a Ga dangling bond (backed by three N) with added SH near the interface of SiO2 on the polar faces of Al0.25Ga0.75N (0.6 Å into the Al0.25Ga0.75N from interface 1, the metal face, (0001), of Al0.25Ga0.75N against SiO2) was studied in r2SCAN meta-GGA (remark: one site in one model; a lower structure may be missing; the passivant also bonds to other atoms; the passivant doesn't stay bonded at the defect; the defect moves or rebonds away from this site; its depth differs with its charge; the same calculation in HSE06 missed its lab check), where its defect transition level (+2/+1) above EV of Al0.25Ga0.75N equals 0.41 eV.

Within TASK, a Ga dangling bond (backed by three N) with Si in place of the Ga near the interface of Si3N4 on the polar faces of Al0.25Ga0.75N (0.6 Å into the Al0.25Ga0.75N from interface 1, the metal face, (0001), of Al0.25Ga0.75N against Si3N4) (remark: one site in one model; the same calculation in HSE06 missed its lab check) is found to have a defect transition level (+1/0) above EV of Al0.25Ga0.75N of 2.24 eV.